formula & space group & case & theory & remark & result \\
\hline
monoclinic BiSbSeTe₂ & C2/m, No. 12 & +0.8% biaxial strain in the (100) plane & rev-vdW-DF2 & - & strain-induced change in total energy 0.766 meV atom⁻¹; mean in-plane stress (negative in compression) 0.543 GPa \\
trigonal ordered Ga₀.₂₅Al₀.₇₅N & P3m1, No. 156 & -1.5% biaxial strain in the (0001) plane, other dimensions held & DFT-PBEsol & - & strain-induced change in total energy 8.050 meV atom⁻¹; mean in-plane stress (negative in compression) -8.111 GPa \\
trirutile Cr₂TeO₆ & - & +1.5% biaxial strain in the (001) plane & MACE-MPA-0 (machine-learned potential) & not the ground state & strain-induced change in total energy 4.642 meV atom⁻¹; mean in-plane stress (negative in compression) 4.480 GPa \\
rhombohedral AlGaO₃ & R3c, No. 161 & +3.6% biaxial strain in the (0001) plane, other dimensions held & SevenNet-l3i5 (machine-learned potential) & - & strain-induced change in total energy 38.63 meV atom⁻¹; mean in-plane stress (negative in compression) 17.07 GPa \\
cubic Au₂Na & Fd3̄m, No. 227 & +1.5% uniaxial strain along [110], other dimensions held & PET-OMAD-S (machine-learned potential) & - & strain-induced change in total energy 1.647 meV atom⁻¹; applied uniaxial stress (σ > 0 for tension) 1.764 GPa \\
W₃Se₅S & - & sheet, +2% biaxial strain in its plane & GFN1-xTB (tight binding) & - & strain-induced change in total energy 9.246 meV atom⁻¹; avg. in-plane σ_2D (tension > 0) 2.313 N/m \\
alpha-WB & - & -4.5% uniaxial strain along [001] & PET-OMAD-S (machine-learned potential) & - & strain-induced change in total energy 28.84 meV atom⁻¹; applied uniaxial stress (σ > 0 for tension) -20.98 GPa \\
rhombohedral NaNbN₂ & R3̄m, No. 166 & +3% biaxial strain in the (0001) plane & DFT-r2SCAN & - & strain-induced change in total energy 30.70 meV atom⁻¹; mean in-plane stress (negative in compression) 13.31 GPa \\
Ge2Sb2Te5 & Cm & -1.2% uniaxial strain along [010] & SevenNet-0 (machine-learned potential) & - & strain-induced change in total energy 1.459 meV atom⁻¹; applied uniaxial stress (σ > 0 for tension) -1.188 GPa \\
rhombohedral Sc₅Ga₂N₇ & R3̄m, No. 166 & +1% biaxial strain in the (0001) plane & PET-OMat-S+D3(BJ) (machine-learned potential) & - & strain-induced change in total energy 3.149 meV atom⁻¹; mean in-plane stress (negative in compression) 4.644 GPa \\
trigonal Te & P3₁21, No. 152 & +2% biaxial strain in the (0001) plane, other dimensions held & DFT (LDA) & - & strain-induced change in total energy 5.732 meV atom⁻¹; mean in-plane stress (negative in compression) 1.422 GPa \\
trigonal Cd₄Hg₂SeS₅ & P3m1, No. 156 & +3% biaxial strain in the (11-20) plane & DFT-PBEsol & - & strain-induced change in total energy 12.33 meV atom⁻¹; mean in-plane stress (negative in compression) 2.551 GPa \\